DFT results

orthorhombic Pd3GeSe (space group Pmc2_1); r²SCAN; average net Bader charge per Pd atom: -0.10 e; average net Bader charge per Ge atom: 0.54 e; average net Bader charge per Se atom: -0.24 e